Crystal, Case, Functional, Remark, Result
"Mo(NtBu)2(NMe2)2 adsorbed on Si(100)-(2×1), with one H on each dimer atom", "coverage 0.42 per nm², intact", r²SCAN+rVV10, -, "substrate deformation energy E_def,sub 0.01 eV; molecular deformation energy on adsorption 0.03 eV; interaction energy between the deformed adsorbate and the deformed surface -0.72 eV; E_ads,nl (nonlocal dispersion part of the adsorption energy) -0.57 eV"
CH4 adsorbed on amorphous SiO2 (F: 4.1 nm⁻²), "coverage 0.69 per nm², intact", r²SCAN+rVV10, "one small patch, and a learned potential made the glass; the surface is metastable, as it has a lower form", "substrate deformation energy E_def,sub 0.00 eV; molecular deformation energy on adsorption 0.00 eV; interaction energy between the deformed adsorbate and the deformed surface -0.20 eV; E_ads,nl (nonlocal dispersion part of the adsorption energy) -0.15 eV; adsorption-induced change in zero-point energy 0.03 eV; maximum harmonic frequency of the adsorbate 3161 cm^-1"
NF3 on hydroxylated monoclinic HfO2(-111) with 2.3 terminal and 2.3 bridging OH per nm², "coverage 0.76 per nm², intact", r²SCAN+rVV10, "at best metastable, as a reacted form is lower in r2SCAN+rVV10", "substrate deformation energy E_def,sub 0.02 eV; molecular deformation energy on adsorption 0.02 eV; interaction energy between the deformed adsorbate and the deformed surface -0.54 eV; E_ads,nl (nonlocal dispersion part of the adsorption energy) -0.23 eV; adsorption-induced change in zero-point energy 0.04 eV; maximum harmonic frequency of the adsorbate 1072 cm^-1"